Computed values

crystal  case  functional  remark  result
polar orthorhombic (Pca21) HfO2 with Ce on 12.5% of the cation sites  -2% biaxially strained (111) film, disorder represented by a single Hf28Ce4O64 SQS, concerted polarization flip via Pbcm as the oxygens pass between cations from one side of their plane to the other  r2SCAN  not checked against measurements  ferroelectric switching barrier 164.0 meV per formula unit; E_reversed − E_initial (dopants fixed in place) 7.2 meV per formula unit; spontaneous polarization P_s (half the switched charge along c) 71.2 μC cm⁻²
HfO2 in the polar orthorhombic Pca2_1 structure with Se substituted on 3.12% of the anion sites  zero stress, Hf32O62Se2 supercell, lowest-energy unconstrained polarization switching path found for 32 formula units  r2SCAN+rVV10  not checked against measurements; the path passes a structure below both polar states  ferroelectric switching barrier 30.3 meV per formula unit
polar orthorhombic (Pca21) ZrO2 with Ce on 12.5% of the cation sites  0% biaxially strained (001) film, disorder represented by a single Zr28Ce4O64 SQS, concerted polarization flip via Pbcm as the oxygens pass between cations from one side of their plane to the other  r2SCAN+rVV10  not checked against measurements  ferroelectric switching barrier 131.9 meV per formula unit; E_reversed − E_initial (dopants fixed in place) -0.2 meV per formula unit; spontaneous polarization P_s (half the switched charge along c) 70.9 μC cm⁻²
polar orthorhombic (Pca21) Hf0.75Zr0.25O2 with Gd on 6.25% of the cation sites and compensating vacancies on 1.56% of the O sites  stress-free, one quasi-random Hf23Zr7Gd2O63 cell, lowest unconstrained path found for polarization reversal in 32 formula units  PBEsol  not checked against measurements  ferroelectric switching barrier 47.8 meV per formula unit
polar orthorhombic (Pca21) HfO2 with Nd on 6.25% of the cation sites and compensating vacancies on 1.56% of the O sites  (001) film at -2% biaxial strain, one quasi-random Hf30Nd2O63 cell, uniform polarization reversal with oxygen crossing the cation planes, through Pbcm  r2SCAN  not checked against measurements  ferroelectric switching barrier 152.0 meV per formula unit; E_reversed − E_initial (dopants fixed in place) 4.5 meV per formula unit; spontaneous polarization P_s (half the switched charge along c) 66.6 μC cm⁻²
wurtzite GaN with Ca on 16.7% of the cation sites and Ti on 16.7% of the cation sites  (0001) film at 0% biaxial strain, one quasi-random Ga32Ca8Ti8N48 cell, uniform polarization reversal through the layered hexagonal structure  r2SCAN  not checked against measurements  ferroelectric switching barrier 382.7 meV per formula unit; E_reversed − E_initial (dopants fixed in place) 1.0 meV per formula unit; spontaneous polarization P_s (half the switched charge along c) 120.1 μC cm⁻²
wurtzite GaN alloyed with Li and Hf at 8.33% and 16.7% of the cation sites, respectively  0 GPa, one Ga36Hf8Li4N48 quasirandom supercell, spatially uniform +P to −P switching through P6_3/mmc  PBEsol  not checked against measurements  ferroelectric switching barrier 245.3 meV per formula unit; E_reversed − E_initial (dopants fixed in place) 2.2 meV per formula unit; spontaneous polarization P_s (half the switched charge along c) 123.6 μC cm⁻²
wurtzite ZnO with yttrium substituted on 12.5% of cation sites and a compensating cation-vacancy concentration of 6.25% of cation sites  0 GPa, one Zn39Y6O48 quasirandom supercell, lowest of the unconstrained ferroelectric switching paths found, 48 formula units  r2SCAN+rVV10  not checked against measurements  ferroelectric switching barrier 63.7 meV per formula unit
polar orthorhombic (Pca21) Hf0.5Zr0.5O2 with Sr on 3.12% of the cation sites and compensating vacancies on 1.56% of the O sites  (111) epitaxial film, +1% biaxial strain, alloy modeled by one Zr16Hf15SrO63 SQS, polarization reversal of 32 formula units along the lowest path found without constraints  r2SCAN  not checked against measurements  ferroelectric switching barrier 33.8 meV per formula unit
polar orthorhombic ZrO2 (Pca2₁) with N on 3.12% of anion sites, charge-compensated by vacancies on 1.56% of O sites  (111) film, -2% biaxial, Zr32O61N2 cell, uniform reversal (polar and spacer layers interchange)  r2SCAN+rVV10  not checked against measurements  ferroelectric switching barrier 51.7 meV per formula unit; E_reversed − E_initial (dopants fixed in place) 42.1 meV per formula unit; spontaneous polarization P_s (half the switched charge along c) 54.1 μC cm⁻²; spontaneous polarisation normal to the film surface, P_s,⊥ 32.3 μC cm⁻²
polar orthorhombic (Pca21) Hf0.5Zr0.5O2 with Er on 6.25% of the cation sites and compensating vacancies on 1.56% of the O sites  +2% biaxially strained (111) film, disorder represented by a single Hf15Zr15Er2O63 SQS, concerted polarization flip via Pbcm as the oxygens pass between cations from one side of their plane to the other  HSE06 on r2SCAN+rVV10 geometries  not checked against measurements  ferroelectric switching barrier 187.6 meV per formula unit
polar Pca2₁ phase of ZrO2 with 12.5 cat.% La and 6.25 cat.% Mo  σ = 0, Zr26La4Mo2O64 SQS (one configuration), homogeneous P reversal through P4_2/nmc  LDA  not checked against measurements; probably an upper bound; the tetragonal structure is distorted  ferroelectric switching barrier 8.6 meV per formula unit
wurtzite GaN alloyed with Zn and Hf at 8.33% and 8.33% of the cation sites, respectively  (0001) film with ε_xx = ε_yy = -2% in the film plane, one Ga40Zn4Hf4N48 SQS supercell, all dipoles reversed together via the layered hexagonal structure  r2SCAN+rVV10  not checked against measurements  ferroelectric switching barrier 558.0 meV per formula unit; E_reversed − E_initial (dopants fixed in place) 2.5 meV per formula unit; spontaneous polarization P_s (half the switched charge along c) 136.8 μC cm⁻²
wurtzite ZnS containing 33.3 at.% cadmium relative to total cations  0 GPa, one Zn32Cd16S48 quasirandom supercell, lowest of the unconstrained ferroelectric switching paths found, 48 formula units  HSE06 on r2SCAN+rVV10 geometries  not checked against measurements  ferroelectric switching barrier 67.3 meV per formula unit
wurtzite Al0.67Sc0.33N with Zn on 2.08% of the cation sites and Si on 2.08% of the cation sites  stress-free, one quasi-random Al30Sc16SiZnN48 cell, lowest unconstrained path found for polarization reversal in 48 formula units  r2SCAN  not checked against measurements  ferroelectric switching barrier 59.7 meV per formula unit
polar orthorhombic (Pca21) HfO2 with Ti on 12.5% of the cation sites  (111) film at +2% biaxial strain, one quasi-random Hf28Ti4O64 cell, uniform polarization reversal with oxygen crossing the cation planes, through Pbcm  r2SCAN+rVV10  not checked against measurements  ferroelectric switching barrier 160.7 meV per formula unit; E_reversed − E_initial (dopants fixed in place) 6.1 meV per formula unit; spontaneous polarization P_s (half the switched charge along c) 79.1 μC cm⁻²; spontaneous polarisation normal to the film surface, P_s,⊥ 45.2 μC cm⁻²